First-principles data

freestanding (001)-oriented ZrO2 thin film 4 cation layers thick, cut from the ferroelectric orthorhombic Pca2_1 phase, polarized along c, with OH⁻ and H⁺ bound to the positive and negative surfaces respectively, each at a coverage of 1 per 27 Å² by PBEsol on r2SCAN+rVV10 geometries (remark: not checked against measurements; rough, as the bare film leaves this phase) -> adsorption energy ΔE_ads of H2O on the bare slab, normalized per pair of surface charges added (negative if stabilizing) -0.892 eV
freestanding (001)-oriented HfO2 thin film 4 cation layers thick, cut from the ferroelectric orthorhombic Pca2_1 phase, polar axis along c, 2 H2O adsorbed on each surface and 1 H⁺ transferred from the positive to the negative surface per 26 Å² cell by PBEsol on r2SCAN+rVV10 geometries (remark: not checked against measurements; rough, as the bare film leaves this phase) -> reaction energy ΔE_rxn for H2O uptake (per cell, bare-film reference, negative if downhill) -6.286 eV
freestanding (001)-oriented Hf0.5Zr0.5O2 thin film 2 cation layers thick, cut from the ferroelectric orthorhombic Pca2_1 phase, c-axis polarization, alternating hafnium and zirconium planes, uptake of 2 H2O per face, negative face gaining 1 H⁺ from the positive face, both per 26 Å² cell by r2SCAN on r2SCAN+rVV10 geometries (remark: not checked against measurements; rough, as the bare film leaves this phase) -> reaction energy ΔE_rxn for H2O uptake (per cell, bare-film reference, negative if downhill) -5.266 eV